At the r²SCAN shifted to the HSE06 gap level, Cs₂ThP₂O₈ in I4₁/amd, no. 141 shows a no(589 nm) of 1.68 and a refractive index n in the crystallographic c direction at λ = 589 nm of 1.69.